DFT results

Hf4Zr2C3N3 (space group Pmm2), neutral Zr vacancy (site 2 of 2), 24-atom cell by hybrid DFT (HSE06) => density of states within about 0.4 eV of the Fermi energy 0.106 states/eV per atom
Pd3AgCu2 (space group P-3m1, No. 164) by DFT (PBEsol) => density of states within about 0.4 eV of the Fermi energy 0.549 states/eV per atom
TaNb5AsP5 (space group P1, No. 1), V_P^× (site 2 of 5), 48-atom cell by DFT (r2SCAN) => average displacement of first-nearest-neighbor atoms away from the defect site 0.023 Å, maximum host-atom displacement 0.066 Å
TaCu2 (space group P6/mmm), (11-20) surface, 10.5 Å film by DFT (PBEsol) => specific surface energy 2.5 J/m^2